Formula	System	Theory	Remark	Result
aqueous cleavage of the Si-O bond of SiF-O at a bridgehead of the cage Si(OSiH2O)3SiH (a cluster model of SiO2) by HF with H3O⁺	associative mechanism, 3 additional explicit waters, preformed etchant complex at 1 mol/L	ωB97M-V/SMD//B3LYP-D4	this method missed its lab check; in ωB97M-V/SMD it lies below a neighboring minimum, so is no barrier from that side	TS2 free energy referenced to the free reactants (H-transfer step, T = 25 °C) 48.2 kJ mol⁻¹; free energy at 25 °C of the third activated complex (cleavage of the Si-O bond) with the separated reactants taken as zero 46.2 kJ mol⁻¹
clean Si(111) 2×2, adatom/rest-atom reconstructed	Cl atom (bonded to Si of the surface) of reacted MoO2Cl2 (split into ClMoO2 (on Si) and Cl (on Si)), at a coverage of 0.65/nm²	PBEsol ΔSCF on r²SCAN+rVV10 geometries	its lab check passed, but had no case like this; the real surface's full reconstruction is left out; other products may be lower; less sure, as electrons probably drifted into a level that the hole pulls down	Cl 2p3/2 BE (vs. E_vac of the adsorbate-free surface, one-point calibration to experiment) 203.82 eV
reaction Co(iPr-dad)2* → Co(CH3CH(CH3)NCHCNCH(CH3)CH3)(iPr-dad)* + H* on Co/Si-terminated CoSi(100) precovered with 14.1 Si per nm²	1.56 nm² cell, iPr-dad: 1,4-diisopropyl-1,4-diazabutadiene	optB88-vdW//rev-vdW-DF2	the same calculation in rev-vdW-DF2 missed its lab check on clean surfaces' barriers; the surface itself rearranges	activation energy from the adsorbed reactant 1.05 eV; transition-state energy relative to the gas-phase reactant -0.98 eV; transition-state destabilisation relative to the clean surface, both energies referenced to the gas (positive = less stable) 0.46 eV
elementary reaction AlH(CH3)2* → AlH(CH3)* + CH3* on the Al-terminated (001) surface of θ-phase CuAl2 with iodine preadsorbed at 6.8 atoms/nm²	slab cell with a surface area of 1.46 nm²	r²SCAN+rVV10//rev-vdW-DF2	the same calculation in rev-vdW-DF2 missed its lab check on clean surfaces' barriers; the surface itself rearranges; an adsorbed state may be short-lived	activation energy from the adsorbed reactant 0.97 eV
non-crystalline CaMgSi2O6	reaction Mg-O + NH3 → Mg-NH2 + H-O of one molecule with one Mg-O bond, at one 2.01 Å bond picked for a low transition state, with the attacked Mg bonded to 4 O, and the leaving O to 1 Si, 2 Mg and 1 Ca at angles of 87°, 113° and 126° to the bond	transition-state theory on r²SCAN+rVV10	not checked against measurements; a learned potential made the glass; other bonds change too; rough, as the saddle's unstable mode wasn't resolved; no tunnelling or back reaction	log10 of the attempt frequency in s⁻¹ at 25 °C, including the zero-point energy factor 13.7; log10 of the attempt frequency in s⁻¹ at 400 °C, including the zero-point energy factor 13.1; log10 of the attempt frequency in s⁻¹ at 900 °C, including the zero-point energy factor 12.9
SiH2 adsorbed on Si-terminated IrSi(011) (axes b < a < c) precovered with 15.3 Si per nm²	1.57 nm² cell	optB88-vdW//rev-vdW-DF2	the same calculation in rev-vdW-DF2 missed its lab check on clean surfaces; the surface itself rearranges; an adsorbed state may be short-lived; the layer is metastable	change in adsorption energy relative to the clean surface (positive = weaker binding) 0.42 eV
first intermediate in the aqueous cleavage of the Ge-Ge bond of GeH2-Ge on an edge of a ten-atom cage cut from germanium and capped with H, as on a (100) face (a cluster model of germanium) by water	3 further explicit waters, in pure water, direct path with no adduct; at this point: with the bond broken and a new group on the center	ωB97M-V/SMD//B3LYP-D4	-	intrinsic atomic orbital partial charge on the central germanium atom 0.68 e; q_IAO(leaving Ge) -0.38 e; WBI of the newly formed Ge–O bond 0.69
gas-phase ligand exchange between Ti(CH3)Cl3 and Al(C2H5)3 to form Ti(C2H5)(CH3)Cl2 and Al(C2H5)2Cl	-	r²SCAN-D4 on a saddle from the learned potential OrbMol-v2	not checked against measurements; DFT didn't confirm this saddle	zero-point-exclusive TS energy relative to the reactants at infinite separation (S = 0 path, elementary step 2 of 2) -16.2 kJ mol⁻¹